First-principles data

Within r2SCAN, FePd5 (P-62m) is found to have a Fe RMS displacement per axis at 298 K of 0.090 Å and a Pd RMS displacement per axis at 298 K of 0.076 Å.

CoK6Se4 (P63mc) was studied in r2SCAN+rVV10, where its K RMS displacement per axis at 298 K equals 0.156 Å, its Co RMS displacement per axis at 298 K equals 0.120 Å and its Se RMS displacement per axis at 298 K equals 0.131 Å.

Within r2SCAN+U, CrSr2BaO5 (I4/mcm) is found to have a Ba RMS displacement per axis at 298 K of 0.090 Å, a Sr RMS displacement per axis at 298 K of 0.082 Å, a Cr RMS displacement per axis at 298 K of 0.070 Å and an O RMS displacement per axis at 298 K of 0.111 Å.

SrB2S4 (Cccm) was studied in r2SCAN, where its Sr RMS displacement per axis at 298 K equals 0.105 Å, its B RMS displacement per axis at 298 K equals 0.090 Å and its S RMS displacement per axis at 298 K equals 0.092 Å.

Within r2SCAN, α-PbAlO4B is found to have a Pb RMS displacement per axis at 298 K of 0.081 Å, an Al RMS displacement per axis at 298 K of 0.070 Å, a B RMS displacement per axis at 298 K of 0.072 Å and an O RMS displacement per axis at 298 K of 0.080 Å.

Mn3B4 (Immm) was studied in r2SCAN, where its Mn RMS displacement per axis at 298 K equals 0.052 Å and its B RMS displacement per axis at 298 K equals 0.061 Å.

Within r2SCAN, Ti2CrAl2CuS8 (Cm) is found to have a Cu RMS displacement per axis at 298 K of 0.096 Å, an Al RMS displacement per axis at 298 K of 0.085 Å, a Cr RMS displacement per axis at 298 K of 0.078 Å, a Ti RMS displacement per axis at 298 K of 0.084 Å and a S RMS displacement per axis at 298 K of 0.081 Å.

Mn3Cs2S4 (Ibam) was studied in r2SCAN+rVV10, where its Cs RMS displacement per axis at 298 K equals 0.132 Å, its Mn RMS displacement per axis at 298 K equals 0.109 Å and its S RMS displacement per axis at 298 K equals 0.111 Å.

Within r2SCAN, Cr3GaMn2Se8 (R-3m) is found to have a Mn RMS displacement per axis at 298 K of 0.097 Å, a Ga RMS displacement per axis at 298 K of 0.105 Å, a Cr RMS displacement per axis at 298 K of 0.084 Å and a Se RMS displacement per axis at 298 K of 0.088 Å.

Na3NiF6 (P21/c) was studied in r2SCAN+U, where its Na RMS displacement per axis at 298 K equals 0.128 Å, its Ni RMS displacement per axis at 298 K equals 0.086 Å and its F RMS displacement per axis at 298 K equals 0.127 Å.

Within r2SCAN+U, spinel cobalt rhodite is found to have a Co RMS displacement per axis at 298 K of 0.070 Å, a Rh RMS displacement per axis at 298 K of 0.053 Å and an O RMS displacement per axis at 298 K of 0.068 Å.

Within r2SCAN, yttrium disilicide (YSi2) (C2/m) is found to have an Y RMS displacement per axis at 298 K of 0.072 Å and a Si RMS displacement per axis at 298 K of 0.080 Å.